First-principles data

Within ωB97M-V//ωB97X-D3(BJ), the gas-phase dissociative ionization e⁻ + CoCp(CO)(py) → CoCp(CO)⁺ + pyridine + 2 e⁻ (py: pyridine) (remark: not checked against measurements; a ground state's spin is unsure) is found to have a thermochemical threshold energy at 0 K of 7.84 eV.
Within PBE0-D3(BJ)//ωB97X-D3(BJ), the gas-phase dissociative electron attachment e⁻ + Hf(OMe)4(OMe2) → Hf(OMe)3(OMe2) + OCH3⁻ (remark: not checked against measurements) is found to have a thermochemical threshold energy at 0 K of 3.51 eV.
Within PBE0-D3(BJ)//ωB97X-D3(BJ), the gas-phase dissociative ionization e⁻ + AlCl2(iPr-amd) → AlCl(iPr-amd)⁺ + Cl + 2 e⁻ (iPr-amd: N,N'-diisopropylacetamidinato) (remark: not checked against measurements) is found to have a thermochemical threshold energy at 0 K of 10.71 eV.
the gas-phase dissociative ionization e⁻ + SiPhCl2 → SiPhCl⁺ + Cl + 2 e⁻ was studied in CCSD(T)//ωB97X-D3(BJ) (remark: not checked against measurements), where its thermochemical threshold energy at 0 K equals 11.46 eV.
Within CCSD(T)//ωB97X-D3(BJ), the gas-phase dissociative ionization e⁻ + AlMe2(NC4H8) → AlMe2⁺ + NC4H8 + 2 e⁻ (ligand: pyrrolidino) (remark: not checked against measurements) is found to have a thermochemical threshold energy at 0 K of 10.29 eV.
the gas-phase dissociative electron attachment e⁻ + SbMe2(NEt2) → SbMe2⁻ + NEt2 was studied in PBE0-D3(BJ)//ωB97X-D3(BJ) (remark: not checked against measurements), where its thermochemical threshold energy at 0 K equals 1.29 eV.
the gas-phase dissociative ionization e⁻ + Mg(EtCp)F → Mg(EtCp)⁺ + F + 2 e⁻ was studied in r²SCAN-D4//ωB97X-D3(BJ) (remark: not checked against measurements), where its thermochemical threshold energy at 0 K equals 12.44 eV.
Within CCSD(T)//ωB97X-D3(BJ), the gas-phase dissociative electron attachment e⁻ + IrH(chd) → IrH⁻ + chd (chd: 1,3-cyclohexadiene) (remark: not checked against measurements; some of this molecule's thresholds have a large triples correction) is found to have a thermochemical threshold energy at 0 K of 1.74 eV.